Calculated properties

[DFT-HSE06] one C atom replacing O in the vicinity of the bixbyite-type In2O3(001)/amorphous Al2O3 interface, at a depth of 0.4 Å in amorphous Al2O3 from interface 1 (remark: one site in one model; the defect moves or rebonds away from this site; includes a wider rearrangement of the stack; this method missed its lab check): +6/+4 transition level above the VBM of bixbyite In2O3 = 1.63 eV